First-principles data

Task: estimate the rev-vdW-DF2 result for interstitial B at the coincidence interface of Pnma NiSi(010) with two sheets of graphene (1.13 nm² per solute atom, 4:21 coincidence of surface unit cells, 12.6° in-plane rotation, strain in graphene of 2.4% and 1%) (remark: not checked against measurements; an idealized interface, with no sites tried inside the graphene).
Answer: minimum segregation energy over all sites, referenced to an interstitial site in bulk NiSi (negative = attractive) -1.76 eV

Q: What does DFT-r2SCAN give for fluorine atom occupying an interstitial hole at the (111) twin grain boundary in MnP-type NiSi (most stable interstitial site that displaces no host atom, one solute atom per 1.14 nm²) (remark: not checked against measurements)?
A: The segregation energy from the NiSi lattice interior, interstitial reference site (negative = stable segregation) is -1.56 eV.